Simulation summary

At the RPBE on rescaled r²SCAN geometries level, an isolated [0001] nanowire with a diameter of 1.25 nm, made of Pd2Al3 [P-3m1] (40-atom Al24Pd16 repeat unit) shows a Fermi-level DOS per atom of 0.379 states/(eV atom).

At the GGA-PBEsol level, W randomly substituted for Ni in nickel monosilicide [Pnma] (Ni-site fraction 6%, overall site fraction 3.1/100) shows a Fermi-level DOS per atom of 0.30 states/(eV atom).

According to LDA on PBEsol geometries, randomly placed Mo atoms on W sites in W [Im-3m] (12.0 per 100 lattice sites) has a Fermi-level DOS per atom of 0.48 states/(eV atom).

According to LDA on PBEsol geometries, Ni randomly substituted for Ru in elemental ruthenium [P63/mmc] (concentration of 12.0 per 100 host sites) has a Fermi-level DOS per atom of 0.89 states/(eV atom).

At the LDA on PBEsol geometries level, Ge randomly substituted for Al in copper dialuminide [I4/mcm] (Al-site fraction 9%, overall site fraction 6.2/100) shows a Fermi-level DOS per atom of 0.31 states/(eV atom).

According to LDA on PBEsol geometries, W randomly substituted for Rh in metallic rhodium [Fm-3m] (concentration of 12.0 per 100 host sites) has a Fermi-level DOS per atom of 1.1 states/(eV atom).

According to r²SCAN, a substrate-free layer, 1.12 nm thick, parallel to the (110) plane of hafnium(III) nitride [Fm-3m] (7-atomic-layer-thick film) (remark: magnetic here, unlike the bulk, perhaps spuriously) has a Fermi-level DOS per atom of 0.318 states/(eV atom).